First-principles data

TlAs$_{2}$O$_{6}$ in P$\bar{3}$1m / r2SCAN / magnetic moment 0.0 μ_B/atom
Sn$_{3}$Te$_{2}$Br$_{2}$ in R$\bar{3}$m / DD-r²SCANH with spin-orbit coupling / theoretical band gap 0.8 eV
PbS in C2/m / an optimally tuned hybrid (PBE-based) / tuned short-range exact-exchange mixing parameter 24.4 % / second central moment of the Wannier function used in the tuning procedure 3.74 Å²
NaZn3GaO5 in P1 / r2SCAN / crystallographic density D$_{x}$ 5.00 g/cm^3 / decomposition energy ΔE$_{d}$ (compound minus competing phases) 42 meV per atom / E$_{coh}$ per atom 4.02 eV per atom
CaMgTe$_{2}$ in R$\bar{3}$m / r²SCAN+rVV10 / volume 29 A^3/atom
Na3LiTi2O6 in P3112 / HSE06 / E$_{form}$ -2.6 eV per atom
CaPa$_{2}$N$_{4}$ in Fd$\bar{3}$m / r2SCAN / magnetic moment 0.0 μ_B/atom
Cs$_{3}$Pb$_{2}$F$_{7}$ in C2/c / r2SCAN / magnetic moment 0.0 μ_B/atom